an O vacancy near the interface of amorphous Al2O3 on amorphous SiO2, 3.7 Å into the amorphous Al2O3 from interface 1, at a site bonded to 3 Al
functional: HISS
remark: one site in one model; a metastable level in HSE06; includes a wider rearrangement of the stack; not converged with the cell's size; a lower structure may be missing; the same calculation in HSE06 missed its lab check
trap energy E$_T$ − E$_V$ for the +2/+1 transition, with respect to the a-Al$_2$O$_3$ valence band: 5.11 eV